Computed values

(101)-oriented α-cristobalite SiO₂ with a single-silanol surface concentration of 4.9 × 10¹⁴ cm⁻², C atom (in a molecule with no bond to the surface; bonded to N and 3 C; one of 2 alike) of intact adsorbed SiH2(NHtBu)2, θ = 0.61 nm⁻²; PBEsol ΔSCF on r2SCAN+rVV10 geometries (remark: its lab check passed, but had no case like this); C 1s core-electron binding energy (CEBE) from the adsorbate-free substrate's vacuum level on a scale anchored to one measured line 291.84 eV